Crystal & System & Functional & Remark & Final-state relaxation term in BE(O 1s) − BE(substrate O 1s) [eV] \\
\hline
hydroxyl-covered wurtzite-type ZnO(0001) bearing 5.6 bridge-bonded OH groups per square nanometer & surface O atom (bonded to Zn, and to Si of the adsorbate; accepting an H bond from O; 0.6 Å above the adsorbate-free surface's top heavy atom) beside reacted SiH2I2 (split into SiH2 (on O) and 2 × I (on Zn)), adsorbed at an areal density of 0.92/nm² & r2SCAN ΔSCF on r2SCAN+rVV10 geometries & its lab check passed, but had no case like this; the slab has an unscreened polarization field; other products may be lower & 0.91 \\